Simulation summary

According to MS-PBEl, WPt$_{3}$Cu$_{2}$(110) (P4/mmm) (3.9 Å thick layer) has a work function Φ of 5.03 eV.

At the PBEsol level, substitutional N on the O site (N$_\text{O}$) (site 6 of 7) in K$_{3}$Na$_{3}$Nb$_{8}$P$_{5}$O$_{35}$ (R32) (substitution level 1/35) shows a ΔE$_{sub}$ of 2.99 eV.

At the PBEsol level, substitutional Bi on the vanadium site (Bi$_\text{V}$) in ZnV$_{2}$O$_{4}$ (I4$_{1}$/amd) (substitution level 1/8) shows a lattice parameter c of 8.487 angstrom, an average bond length at the dopant site (6 nearest neighbors) of 2.288 angstrom and a relative change in volume per atom of 4.522 %.

At the rMS-RPBEl level, the (010) surface of Pt7Cu4 (P-1) (4.6 Å film) shows a density of states N(E) averaged over approximately E$_{F}$ ± 0.2 eV of 1.235 states/eV per atom.

According to PBEsol+DMFT, a neutral Zn vacancy in Zn2Cr3AlSe8 (R-3m) (28-atom cell) has a largest lasting magnetic moment of any d shell in the paramagnetic regime of 3.226 μ_B and a largest equal-time local magnetic moment of any d shell of 3.436 μ_B.

According to PBEsol, a (111)-oriented film of Cu$_{3}$Sn (roughly 9 Å in thickness, outermost Sn sites occupied by In) (remark: doubtful) has a work function Φ of 4.57 eV.

According to optB88-vdW, Sr$_{2}$MgBi$_{2}$(110) (Cmc2$_{1}$) (9.4 Å thick layer) has a computed VBM–CBM gap of 0.67 eV.

According to PBEsol, KHTe (P1) has an E$_{form}$ of -0.54 eV atom⁻¹.

According to r2SCAN+SOC, ordered W$_{0.5}$Mo$_{0.5}$(100) (P4/nmm) (11.1 Å thick layer) (remark: doubtful) has a density of states N(E) averaged over approximately E$_{F}$ ± 0.2 eV of 0.673 states/eV per atom.

According to r2SCAN, AgIn$_{4}$(110) (I4/mmm) (7.0 Å thick layer) has a surface energy σ of 0.42 J m⁻².

According to SevenNet-0 (machine-learned potential), Sc$_{4}$Pd$_{4}$SnPb (P4/m) has an isotropic aggregate V$_{S}$ of 1.679 km/s and a Debye temperature derived from elastic moduli of 209.2 K.

According to r2SCAN+SOC, Ta2Mo3 (P4/mmm) (remark: doubtful: it includes the strain energy of another functional's geometry) has an E$_{form}$ of -0.18 eV atom⁻¹.